DFT results

Mg₂Se₄Si in Pnma / r2SCAN / calculated density: 3.99 g/cm3 / E_hull (compound itself excluded from the hull): -19 meV atom⁻¹ / cohesion energy: 3.69 eV/atom